Calculated properties

Formula & Symmetry & Theory & Result \\
\hline
zinc-blende SiGe & F-43m & DFT (PBEsol) & bulk modulus B 77 GPa \\
AlBN2 & Pmc21 & HSE06@PBE & theoretical energy gap 5.4 eV \\